crystal & system & method & remark & Gibbs free energy of reaction at 25 °C [kJ/mol] \\
\hline
aqueous reaction HF + H8O12Si4 (SMILES O[Si]1(O)O[Si](O)(O)O[Si](O)(O)O[Si](O)(O)O1) → Si(OH)3(OSi(OH)2(OSi(OH)2(OSiF(OH)2))) & undissociated molecules at 1 mol/L in pure water, no explicit solvent & ωB97M-V/C-PCM//B3LYP-D4 & checked against only a few measurements & -13.0 \\
conversion of HCl + V(O)(OH)₂(OV(O)(OH)₂) to V(O)Cl(OH)₂ + V(O)(OH)₃ in water & undissociated molecules at 1 mol/L in pure water, no explicit solvent & PBE0-D3(BJ)/SMD//B3LYP-D4 & checked against only a few measurements & -19.4 \\
formation of CH₃COOH and SiH(GeH₃)(SiH₃)(OGeH₃) from CH₃C(O)OOH and SiH(GeH₃)₂(SiH₃) in aqueous solution & undissociated molecules at 1 mol/L in pure water, no explicit solvent & DLPNO-CCSD(T)/CBS//B3LYP-D4 plus ωB97M-V/SMD solvation & checked against only a few measurements & -412.8 \\
formation of SiHF(SiH₃)₂ and SiH₄ from HF and SiH(SiH₃)₃ in aqueous solution & undissociated molecules at 1 mol/L in pure water, no explicit solvent & PBE0-D3(BJ)/SMD//B3LYP-D4 & checked against only a few measurements; the continuum hydrates HF too weakly & -68.5 \\
the aqueous reaction H7F2N3Si3 (SMILES F[Si]1(F)N[SiH2]N[SiH2]N1) + H2O → SiF2(OH)(NHSiH2NHSiH2NH2) & undissociated molecules at 1 mol/L in pure water, no explicit solvent & LC-ωPBE-D3(BJ)/SMD//B3LYP-D4 & checked against only a few measurements & -24.6 \\
formation of GeH₂F(GeH₃) and GeH₄ from HF and GeH₂(GeH₃)₂ in aqueous solution & undissociated molecules at 1 mol/L in pure water, no explicit solvent & r²SCAN-D4/SMD//B3LYP-D4 & checked against only a few measurements; the continuum hydrates HF too weakly & -23.6 \\
reaction Sb(OH)₂(OSb(OH)₂) + H₂O = 2 Sb(OH)₃ in aqueous medium & undissociated molecules at 1 mol/L in pure water, no explicit solvent & PBE0-D3(BJ)/SMD//B3LYP-D4 & checked against only a few measurements & -2.1 \\
formation of SiF₄ and SnH₄ from HF and SiF₃(SnH₃) in aqueous solution & undissociated molecules at 1 mol/L in pure water, no explicit solvent & PBE0-D3(BJ)/SMD//B3LYP-D4 & checked against only a few measurements; the continuum hydrates HF too weakly & -94.0 \\
formation of H₂ and GeH(OH)₂(SiH₃) from H₂O and GeH₂(OH)(SiH₃) in aqueous solution & undissociated molecules at 1 mol/L in pure water, no explicit solvent & ωB97M-V/C-PCM//B3LYP-D4 & checked against only a few measurements & -22.2 \\
the aqueous reaction H2O2 + H16Si10 (SMILES [SiH2]1[SiH]2[SiH2][SiH]3[SiH2][SiH]1[SiH2][SiH]([SiH2]2)[SiH2]3) → H2O + H16OSi10 (SMILES O1[SiH2][SiH]2[SiH2][SiH]3[SiH2][SiH]1[SiH2][SiH]([SiH2]2)[SiH2]3) & undissociated molecules at 1 mol/L in pure water, no explicit solvent & DLPNO-CCSD(T)/CBS//B3LYP-D4 plus ωB97M-V/SMD solvation & checked against only a few measurements & -468.3 \\
formation of P(O)(OH)₂(OGeH₂GeH₃) and GeH₄ from H₃PO₄ and GeH₂(GeH₃)₂ in aqueous solution & undissociated molecules at 1 mol/L in pure water, no explicit solvent & LC-ωPBE-D3(BJ)/SMD//B3LYP-D4 & checked against only a few measurements & -5.1 \\
conversion of HCl + Ti(OH)₃(OTi(OH)₃) to TiCl(OH)₃ + Ti(OH)₄ in water & undissociated molecules at 1 mol/L in pure water, no explicit solvent & ωB97M-V/C-PCM//B3LYP-D4 & checked against only a few measurements & -19.4 \\
the aqueous reaction H2O2 + Si(OH)(GeH3)3 → H2O + Si(OH)(GeH3)2(OGeH3) & undissociated molecules at 1 mol/L in pure water, no explicit solvent & ωB97M-V/C-PCM//B3LYP-D4 & checked against only a few measurements & -443.7 \\
aqueous reaction HF + H16Si10 (SMILES [SiH2]1[SiH]2[SiH2][SiH]3[SiH2][SiH]1[SiH2][SiH]([SiH2]2)[SiH2]3) → H17FSi10 (SMILES F[SiH2][SiH]1[SiH2][SiH]2[SiH2][SiH2][SiH2][SiH]([SiH2]1)[SiH2]2) & undissociated molecules at 1 mol/L in pure water, no explicit solvent & PBE0-D3(BJ)/SMD//B3LYP-D4 & checked against only a few measurements; the continuum hydrates HF too weakly & -41.7 \\
formation of SiH₂F(OH) and SiH(GeH₃)₂(SiH₃) from HF and Si(GeH₃)₂(SiH₃)(SiH₂OH) in aqueous solution & undissociated molecules at 1 mol/L in pure water, no explicit solvent & PBE0-D3(BJ)/SMD//B3LYP-D4 & checked against only a few measurements; the continuum hydrates HF too weakly & -113.4 \\
formation of CH₃COOH and GeF(OH)(SiH₃)₂ from CH₃C(O)OOH and GeHF(SiH₃)₂ in aqueous solution & undissociated molecules at 1 mol/L in pure water, no explicit solvent & ωB97M-V/C-PCM//B3LYP-D4 & checked against only a few measurements & -369.2 \\